{"compound": "Au4 Ba3 Ga4(103) surface", "space_group": "Immm", "method": "r²SCAN", "surface energy [J/m²]": 0.67}
{"compound": "Al7 As9 Ga2", "space_group": "P63cm", "method": "r2SCAN+rVV10", "shear modulus [GPa]": 45, "Young's modulus [GPa]": 112}
{"compound": "CuO", "space_group": "P42/mmc", "system": "temperature: 300", "method": "r2SCAN+U", "share of the heat-carrying phonons' scattering that is by four-phonon collisions at 300 K by the Boltzmann equation in r2SCAN+U [%]": 9.0, "free path beyond which half of the heat is carried at 300 K by the Boltzmann equation in r2SCAN+U [nm]": 81.2, "rise in the lattice thermal conductivity in r2SCAN+U at 300 K with one isotope of each element [%]": 3.0}
{"compound": "Cu3 Sc1 Se3", "space_group": "R-3", "method": "HSE06", "calculated least direct gap [eV]": 1.83}
{"compound": "Ta3VO8", "space_group": "Cmmm", "method": "r²SCAN", "bulk modulus [GPa]": 236}
{"compound": "Ag3In8Ga", "space_group": "Pm-3m", "method": "r²SCAN", "mean ε2 of the transitions between bands from 800 to 2500 nm": 58.5, "mean absorption of a small sphere in water from 700 to 1350 nm [μm² per μm³]": 2.0, "mean absorption of a small sphere in water from 400 to 700 nm [μm² per μm³]": 8.0}
{"compound": "skutterudite Ge3Ir2Se3", "method": "r2SCAN+rVV10", "bulk modulus [GPa]": 125}
{"compound": "Er1 Hg1(221) surface", "space_group": "Pm-3m", "method": "r²SCAN", "surface energy [J/m²]": 1.17}
{"compound": "Br6 Sb2 Sc6 Se1", "space_group": "P-31m", "method": "r²SCAN", "bulk modulus [GPa]": 21}
{"compound": "Co7 Ga1 Ni8", "space_group": "P4/mmm", "method": "r²SCAN", "largest atomic moment [μB]": 2.01, "magnetisation [T]": 1.20, "size of the spin polarisation at Fermi level [%]": 65, "lead of parallel spins over the best other order [meV per magnetic atom]": 66}
{"compound": "Sc4N3", "space_group": "C2/c", "system": "spin-orbit: if heavy", "method": "phonons alone in r2SCAN, at 300 K", "phonon-limited resistivity at 300 K in r2SCAN, with any correction for spin-orbit coupling [μΩ cm]": 28.17, "mean free path of electrons at 300 K in r2SCAN, with any correction for spin-orbit coupling [nm]": 8.1}
{"compound": "W2SeS3", "space_group": "P-6m2", "method": "r2SCAN+D4", "lattice thermal conductivity in r2SCAN with dispersion forces at 300 K in the best direction [W/(m K)]": 150.4}
{"compound": "ScSe", "space_group": "P63/mmc", "method": "r2SCAN with the coupling to phonons", "Sommerfeld coefficient γ in r2SCAN [mJ/(mol K²)]": 4.66}
{"compound": "Hf1 O4 Sn2", "space_group": "P42/mbc", "method": "r²SCAN", "density [g/cm³]": 6.61, "energy above competing phases [meV/atom]": 74, "cohesive energy [eV/atom]": 5.81}
{"compound": "yttrium carbodiimide (Y2(CN2)3)", "space_group": "C2/m", "method": "Boltzmann equation in the hybrid HSE06", "share of the lattice thermal conductivity that is tunnelling between modes at 300 K by the Boltzmann equation in HSE06 [%]": 3.42, "ratio of the best direction's lattice thermal conductivity to the worst's at 300 K by the Boltzmann equation in HSE06": 2.00, "lattice thermal conductivity in its worst direction at 300 K by the Boltzmann equation in HSE06 [W/(m K)]": 6.24, "mean width of the phonons, as a share of their frequency, at 300 K by the Boltzmann equation in HSE06 [%]": 1.63, "mean lattice thermal conductivity at 300 K by the Boltzmann equation in HSE06 [W/(m K)]": 8.67, "mean lattice thermal conductivity in HSE06 at 300 K in grains of 20 nm [W/(m K)]": 3.7}
{"compound": "Au8Si3", "space_group": "Ibam", "system": "(321) surface", "method": "r²SCAN", "remark": "perhaps lowered by a distortion", "surface energy [J/m²]": 0.34}
{"compound": "La3 Sb2 Te1", "space_group": "Immm", "system": "spin-orbit: if heavy", "method": "the Boltzmann equation for a metal (r2SCAN, scaled by Ziman's formula, with PBEsol's spin-orbit correction)", "phonon-limited resistivity at 77 K by Ziman's formula in r2SCAN, with any correction for spin-orbit coupling [μΩ cm]": 4.50}
{"compound": "Au3Cd2In", "space_group": "P-3m1", "method": "PBEsol", "density [g/cm³]": 13.82, "energy above competing phases [meV/atom]": 42, "states at Fermi level [per eV per atom]": 0.26}
{"compound": "LaAlN2", "space_group": "I-42d", "method": "r²SCAN", "largest coupling of a longitudinal thickness vibration [%]": 1.4, "largest longitudinal piezoelectric strain coefficient [pC/N]": 7.7, "largest longitudinal piezoelectric stress coefficient [C/m²]": 0.84, "largest transverse coefficient e31,f of a clamped film [C/m²]": 1.54, "largest longitudinal piezoelectric voltage coefficient [mV m/N]": 31.4, "largest harvesting figure e31,f²/ε [GPa]": 10.2}
{"compound": "Ca4 Co1 F1 Hf6 O27 Ti5", "space_group": "P1", "method": "r2SCAN+rVV10", "bulk modulus [GPa]": 176}
{"compound": "La1 Sc1 Te3", "space_group": "Pnma", "system": "temperature: 600, bands: hse06, carriers: electrons, doping: 19", "method": "phonons at Γ and the response to a field (r2SCAN)", "static permittivity, as AMSET was given it": 23.5, "polar phonon's effective energy [meV]": 23}
{"compound": "Ca1 In5 Pb2", "space_group": "P4/mmm", "method": "PBEsol", "net moment [μB per atom]": 0.00}
{"compound": "As1 Ge3 Si2", "space_group": "R-3m", "method": "r2SCAN+D4", "calculated band gap [eV]": 0.21}
{"compound": "Li2Mn2N3", "space_group": "C2/m", "method": "r²SCAN", "density [g/cm³]": 3.74, "energy above competing phases [meV/atom]": 79, "cohesive energy [eV/atom]": 3.97, "states at Fermi level [per eV per atom]": 0.18}
{"compound": "FeV3O8", "space_group": "P1", "method": "r2SCAN+U", "density [g/cm³]": 4.60, "energy above competing phases [meV/atom]": 43}
{"compound": "MgSnAsP", "space_group": "I212121", "system": "(110) surface", "method": "r2SCAN+rVV10", "surface energy [J/m²]": 0.84}
{"compound": "Ca1 H6 Na1 Ni2", "space_group": "Fm-3m", "method": "PBEsol", "volume [Å³ per atom]": 8.0}
{"compound": "Ga1 Mo1 O3", "space_group": "R3m", "method": "r2SCAN+U", "largest atomic moment [μB]": 1.81, "magnetisation [T]": 0.00, "lead of parallel spins over the best other order [meV per magnetic atom]": -38.5}
{"compound": "C3 O1 Ti4", "space_group": "R-3m", "method": "r²SCAN", "resistivity at 300 K [μΩ cm]": 38.4}
{"compound": "maricite-type AgMnVO4", "method": "r2SCAN+U", "volume [Å³ per atom]": 12.5}
{"compound": "O1-NiO2", "space_group": "P-3m1", "method": "r2SCAN+rVV10", "volume [Å³ per atom]": 9.6}
{"compound": "WS2", "space_group": "P63/mmc", "system": "temperature: 300", "measured": "thermal conductivity 53 W/(m K) (bilayer)", "method": "Boltzmann equation in r2SCAN+rVV10", "remark": "relaxed again to a volume 8% larger than its try's", "mean lattice thermal conductivity in r2SCAN with dispersion forces at 300 K [W/(m K)]": 136.2, "lattice thermal conductivity in its worst direction at 300 K by the Boltzmann equation in r2SCAN [W/(m K)]": 3.87, "ratio of the best direction's lattice thermal conductivity to the worst's at 300 K by the Boltzmann equation in r2SCAN": 52.33, "mean width of the phonons, as a share of their frequency, at 300 K by the Boltzmann equation in r2SCAN [%]": 0.13, "share of the lattice thermal conductivity that is tunnelling between modes at 300 K by the Boltzmann equation in r2SCAN [%]": 0.02}